Simulation summary

Crystal & Space group & Case & Functional & Remark & Result \\
\hline
Hf$_5$Si$_4$ & P$\bar{3}$1m & neutral Si vacancy (8-fold site), 54-atom supercell & WC & - & average DOS within approximately ±0.4 eV of the Fermi level 0.475 states/eV per atom \\
MgZrAuAg & F$\bar{4}$3m & - & OFR2 & - & average DOS within approximately ±0.4 eV of the Fermi level 0.486 states/eV per atom \\
V7Ni & I4/mmm & Mn substituting for Ni, 1 in 4 & DFT (PBEsol) & - & average DOS within approximately ±0.4 eV of the Fermi level 1.119 states/eV per atom \\
Zr$_3$NbS$_8$ & R$\bar{3}$m & - & HSE12s & - & average DOS within approximately ±0.4 eV of the Fermi level 0.296 states/eV per atom \\
MnPd$_5$As & P4/mmm & neutral Mn interstitial, 28-atom supercell & DFT (PBEsol) & - & average DOS within approximately ±0.4 eV of the Fermi level 0.316 states/eV per atom; spin polarization around the Fermi energy 28.95 %; total spin magnetic moment of the cell 23.12 μB; max. atomic spin moment m$_s$ 4.083 μB \\
WH & P$\bar{3}$m1 & W-site Mo, 1-in-18 replacement & HSE06 hybrid DFT & - & average DOS within approximately ±0.4 eV of the Fermi level 0.287 states/eV per atom \\
Fe$_2$Si & P$\bar{3}$m1 & Fe-site Mo (next to 2 Fe and 6 Si), 1-in-24 replacement & r2SCAN meta-GGA & doubtful: the cells may be in different spin or electronic states, so their differences needn't come from the stated change & average DOS within approximately ±0.4 eV of the Fermi level 0.673 states/eV per atom; spin polarization around the Fermi energy -35.60 %; total spin magnetic moment of the cell 46.22 μB \\
LaZrN$_2$ & R$\bar{3}$m & neutral N interstitial, 28-atom supercell & HSE06 hybrid DFT & - & average DOS within approximately ±0.4 eV of the Fermi level 0.195 states/eV per atom \\
Ta7NbN4 & P3m1 & - & r2SCAN meta-GGA & - & average DOS within approximately ±0.4 eV of the Fermi level 0.416 states/eV per atom \\
Pt2PdAl & P4/mbm & Co substituting for Pt, 1 in 16 & BEEF-vdW & - & average DOS within approximately ±0.4 eV of the Fermi level 0.567 states/eV per atom; spin polarization around the Fermi energy -12.45 %; total spin magnetic moment of the cell 2.661 μB; max. atomic spin moment m$_s$ 1.707 μB \\
Hf$_2$TaS$_4$Se$_2$ & P3m1 & - & HSEsol & - & average DOS within approximately ±0.4 eV of the Fermi level 0.228 states/eV per atom \\
Ni$_3$AuSb$_8$ & R$\bar{3}$ & neutral antisite Sb on the Au sublattice, 48-atom supercell & r2SCAN+rVV10 & - & average DOS within approximately ±0.4 eV of the Fermi level 0.378 states/eV per atom \\